In3Te(0 0 1) surface (Pnma), 12.9 Å film
functional: r2SCAN
electron work function: 3.98 eV

Ni3CuAl2(1 1 0) surface (P4/mmm), 8.2 Å film
functional: r2SCAN
average nearest-neighbor distance ⟨d_NN⟩: 2.403 Å
vertical distance between the film's topmost and bottommost nuclei: 6.379 Å
shortest interatomic distance: 2.340 Å

Ti5Sn4 (P63/mcm), neutral vacant Ti site (Va_Ti) (7-fold site), 36-atom cell, Ti-rich
functional: optPBE-vdW
remark: doubtful: it includes the strain energy of another functional's geometry
defect formation enthalpy ΔH_f: 1.10 eV

ZrTiCoNiGe2 (Pm)
functional: PET-OMat-S (machine-learned potential)
modulus of rigidity (Hill average): 74.87 GPa
E_VRH: 192.8 GPa
highest Γ-point phonon frequency of the simulation cell: 291.1 1/cm
enthalpy of mixing ΔH_mix from the Pmc21 end members Zr2CoNiGe2 and Ti2CoNiGe2: 13.52 meV per atom
polycrystalline Poisson's ratio ν (Hill average): 0.287
v_L (polycrystal): 5.790 km/s

IrCo4 (I4/m)
functional: SCAN+rVV10
remark: doubtful: it includes the strain energy of another functional's geometry
ΔH_f: -0.04 eV per atom

Sr2AlGeP (P21/m)
functional: PBE0-1/3
theoretical band-gap energy: 1.86 eV

Au2Ag(1 0 0) surface (Cmcm), 6.1 Å film
functional: r2SCAN
remark: doubtful
electronic DOS in a window of about ±0.2 eV centered on the Fermi energy: 0.310 states/eV per atom

La4SbSe3 (Pmmm), Se-site S (S_Se) (site 2 of 2), 1 in 12
functional: PBEsol
electronic DOS in a window of about ±0.4 eV centered on the Fermi energy: 0.570 states/eV per atom

ordered Ga0.2Al0.8P0.4As0.6 (Cm)
functional: r2SCAN
lattice parameter a: 13.12 Å
unit-cell edge length b: 11.86 Å
length of lattice vector c: 9.688 Å

Ga5Al3Sb8 (Cmm2), Se substituting for Sb (next to 3 Al and 1 Ga), 1 in 16
functional: PBEsol
substitution energy: -0.23 eV

ordered Ta0.6Nb0.4N (P-6m2)
functional: HSE06
ΔH_f: -1.29 eV per atom

Y2PdGa (Fm-3m), (110) surface, 9.9 Å film
functional: r2SCAN
electron work function: 3.39 eV

Sc2Co2Zn (Immm), (100) surface, 5.9 Å film
functional: MGGAC
electron work function: 4.09 eV

MgSc2InN (P4/mmm), N-site O (O_N), 1 in 8
functional: TM
electronic DOS in a window of about ±0.4 eV centered on the Fermi energy: 0.249 states/eV per atom

ordered Ge0.75Si0.25(1 1 0) surface (P21/m), 10.1 Å film, hydrogen-capped
functional: LAK
theoretical band-gap energy: 1.72 eV

GaPb7S4Te4 (Cm), close pair
functional: HSE06
theoretical E_LUMO − E_HOMO: 0.171 eV

ordered In0.875Ga0.125Se (R3m)
functional: r²SCAN+rVV10
reciprocal of the direction-averaged inverse hole effective mass: 0.219 m0

IrRh8 (I4/mmm)
functional: PET-OMAD-S (machine-learned potential)
ΔH_f: -0.01 eV per atom

Hf2PtSe3Te3, Se-site Br (Br_Se) (site 2 of 3) in a sheet, 1 in 9
functional: PET-MAD-S 1.6 (machine-learned potential)
substitution energy: -0.57 eV

ordered Cd0.5Hg0.25Zn0.25Te (P-42m), Zn-site Mn (Mn_Zn), 1 in 4
functional: DD-PBE0
theoretical largest gap near E_F: 0.902 eV
theoretical E_LUMO − E_HOMO: 0.902 eV
total spin moment per cell: 5 μB
maximum site-projected spin moment: 4.357 μB

ScV4Ru5 (P4/mmm)
functional: PBEsol
ΔH_f: -0.31 eV per atom

ZrTiSn (P4/nmm), (100) surface, 9.9 Å film
functional: r2SCAN
average nearest-neighbor distance ⟨d_NN⟩: 2.853 Å
vertical distance between the film's topmost and bottommost nuclei: 8.395 Å
shortest interatomic distance: 2.776 Å

RbScTe2(11-20) surface (R-3m), 6.4 Å film
functional: HSE06
surface energy per unit area: 0.41 J/m²

Sr2Au4Zn3Ga (P-4m2), neutral Ga-on-Au antisite (site 2 of 3), 30-atom cell, from the pure elements
functional: r2SCAN
defect formation enthalpy ΔH_f: 0.46 eV

CoIn2(1 0 1) surface (I4/mcm), 8.4 Å film
functional: MACE-MPA-0 (machine-learned potential)
remark: doubtful: the cells may differ in a second way, such as a distortion that only some of them made, so their differences needn't come from the stated change
surface energy per unit area: 0.86 J/m²

KHSe3(0 0 1) surface (P-1), 12.6 Å film
functional: PBEsol
surface energy per unit area: 0.21 J/m²

Pt2Al3 (P-3m1), Al-site Zr (Zr_Al) (6-fold site), 1 in 18
functional: optB88-vdW
remark: doubtful: it includes the strain energy of another functional's geometry
substitution energy: 1.10 eV

Ag2HgSnSe4 (Pmn21), Te substituting for Ag, 1 in 8
functional: r2SCAN
lattice parameter a: 8.496 Å
unit-cell edge length b: 7.475 Å
length of lattice vector c: 7.180 Å
mean dopant-site bond length (CN = 4): 3.094 Å
change in cell volume per atom: 1.043 %

CoC4N2H4Cl2, neutral C-on-Cl antisite in a sheet, 26-atom cell
functional: LDA
remark: doubtful
ionization potential: 4.29 eV

Sn2SO3 (R-3m)
functional: PBEsol
mean electronic dielectric constant ε_∞: 4.652
zero-frequency electronic refractive index (directional average): 2.157

K3SiTe3 (C2/m), neutral Si vacancy, 28-atom cell, from the pure elements
functional: r2SCAN
defect formation enthalpy ΔH_f: 2.82 eV

RbNaMgO2 (C2/c)
functional: SevenNet-l3i5 (machine-learned potential)
modulus of rigidity (Hill average): 18.50 GPa
E_VRH: 49.14 GPa
polycrystalline Poisson's ratio ν (Hill average): 0.328
v_L (polycrystal): 4.676 km/s
transverse acoustic velocity v_T in polycrystalline form: 2.366 km/s
elastic Debye temperature θ_D: 309.8 K